{"formula": "HfVO4", "sg": "P2_1/c", "case": "at the lattice parameters of TiVO4", "xc": "PBE", "calculated band gap [eV]": 0.00}
{"formula": "CaAgAs", "sg": "P-62m", "case": "+1.6% biaxial strain in the (0001) plane", "xc": "HSEsol", "calculated band gap [eV]": 0.17}